| Crystal | Symmetry | System | Functional | Computed widest gap near the Fermi level [eV] | Computed gap between filled and empty levels [eV] |
|---|---|---|---|---|---|
| spinel Ni2GeO4 | - | Sc(Ni) defect, 1 in 8 | GAM | 0.499 | 0.000 |
| Hg4S2SeTe | I-42m | neutral Te vacancy, 32-atom cell | TM | 0.344 | 0.344 |